Calculated properties

Cd5S2Se2Te (space group I-4m2); DFT (PBEsol); calculated E_gap: 0.4 eV
AlN (space group P-6m2); DFT-LDA; lowest zone-center optical phonon frequency (negative if imaginary): -313.2 cm⁻¹
Ga2PSb (space group P-4m2); PET-OMAD-S (machine-learned potential); incompressibility: 61 GPa
Pb2ZrTiO6 (space group Pmm2), -0.5% biaxial strain in the (001) plane; MACE-MPA-0 (machine-learned potential) (remark: doubtful: it relaxed to a cell whose proportions differ from the given one's by over 8%); volume: 15 Å³ per atom
BaMgTe2O7 (space group Ama2, orthorhombic); DFT (PBEsol); conduction-band effective mass: 1.10 mₑ
In2GaAlSb4 (space group P3m1, trigonal), (0001) biaxial strain, ε = +2.4%; r2SCAN meta-GGA; E_strained − E_unstrained: 11.70 meV/atom; avg. in-plane stress (+ = tension): 2.350 GPa
K2Sn2CS (space group P3m1, trigonal), under +6.75% shear between [1-100] and [0001]; PET-MAD-S 1.6 (machine-learned potential); E_strained − E_unstrained: 2.969 meV/atom; shearing stress: 0.345 GPa
PtNiSi2 (space group Pmn2_1, orthorhombic), uniaxially strained by -3% along [010]; DFT (PBEsol); calculated E_gap: 0.0 eV